Relaxed structures from a DFT study of gaseous Mg(tBu)2; name: bis(tert-butyl)magnesium

They can include metastable forms and fragments. An ion may have rearranged or come apart. Learned potentials proposed many of the starting structures.

The neutral form of Mg(tBu)2 (8 C, 18 H and 1 Mg atoms, singlet), relaxed in ωB97X-D3(BJ):
27
pbc="F F F"
Mg -0.001 0.004 0
C -1.556 -1.866 1.77
C -1.795 -0.594 0.943
C -2.3 0.517 1.877
C -2.875 -0.884 -0.111
H -1.214 -2.714 1.149
H -0.804 -1.716 2.566
H -2.489 -2.198 2.274
H -1.576 0.756 2.676
H -2.516 1.456 1.336
H -3.243 0.218 2.382
H -3.112 0.003 -0.726
H -2.582 -1.695 -0.802
H -3.826 -1.202 0.366
C 1.542 1.815 -1.844
C 1.794 0.596 -0.943
C 2.847 0.97 0.113
C 2.342 -0.552 -1.804
H 2.477 2.141 -2.349
H 1.169 2.688 -1.277
H 0.809 1.604 -2.643
H 3.8 1.283 -0.365
H 2.522 1.811 0.752
H 3.092 0.124 0.78
H 2.568 -1.454 -1.208
H 1.639 -0.852 -2.602
H 3.288 -0.26 -2.309

The cation of Mg(tBu)2 (8 C, 18 H and 1 Mg atoms, charge +1, doublet), relaxed in ωB97X-D3(BJ):
27
pbc="F F F"
Mg -0.038 0.025 -0.01
C -1.386 -1.686 1.946
C -1.946 -0.635 1.016
C -2.397 0.66 1.648
C -2.748 -1.13 -0.164
H -0.922 -2.532 1.413
H -0.674 -1.278 2.682
H -2.224 -2.115 2.533
H -1.679 1.053 2.386
H -2.632 1.442 0.909
H -3.337 0.468 2.204
H -2.98 -0.335 -0.892
H -2.273 -1.979 -0.683
H -3.724 -1.502 0.209
C 1.555 1.958 -1.6
C 1.775 0.595 -0.941
C 2.841 0.67 0.156
C 2.116 -0.478 -1.977
H 2.493 2.281 -2.092
H 1.292 2.746 -0.874
H 0.779 1.933 -2.383
H 3.809 0.964 -0.294
H 2.608 1.425 0.925
H 3.007 -0.298 0.657
H 2.265 -1.474 -1.527
H 1.354 -0.564 -2.769
H 3.067 -0.212 -2.479

The anion of Mg(tBu)2 (8 C, 18 H and 1 Mg atoms, charge -1, doublet), relaxed in ωB97X-D3(BJ):
27
pbc="F F F"
Mg 0.177 0.963 0.976
C -1.247 -1.675 1.479
C -1.625 -0.282 0.965
C -2.761 0.267 1.829
C -2.125 -0.413 -0.477
H -0.445 -2.141 0.879
H -0.896 -1.647 2.528
H -2.116 -2.378 1.453
H -2.46 0.375 2.887
H -3.094 1.265 1.491
H -3.657 -0.401 1.808
H -2.421 0.563 -0.907
H -1.359 -0.842 -1.149
H -3.021 -1.077 -0.549
C 1.176 1.282 -1.877
C 1.696 0.666 -0.574
C 3.048 1.298 -0.242
C 1.895 -0.837 -0.791
H 1.885 1.122 -2.726
H 1.032 2.376 -1.79
H 0.207 0.85 -2.189
H 3.793 1.135 -1.059
H 2.969 2.389 -0.087
H 3.485 0.877 0.682
H 2.276 -1.342 0.117
H 0.957 -1.348 -1.074
H 2.632 -1.047 -1.604
